{"compound": "TaN₂F₄", "space_group": "P1̄, triclinic", "system": "uniaxially strained by -1.5% along [001]", "method": "HSE12s", "computed band gap [eV]": 0.0}
{"compound": "Zn2MnI6", "space_group": "P-31m", "method": "rVV10", "shear modulus (Hill average) [GPa]": 9.43, "Young's modulus (Hill average) [GPa]": 24.83, "elastic constant C11 [GPa]": 49.05, "elastic constant C12 [GPa]": 23.01, "elastic constant C13 [GPa]": 10.38, "elastic constant C33 [GPa]": 28.91}
{"compound": "ZnIn2PbCl6", "space_group": "R3", "method": "WC", "hole mass (harmonic mean over directions) [m_e]": 2.058}
{"compound": "Rh₃ScY₂", "space_group": "P4/mmm, tetragonal", "method": "BEEF-vdW", "density of states within about 0.2 eV of the Fermi level [states/eV per atom]": 0.498}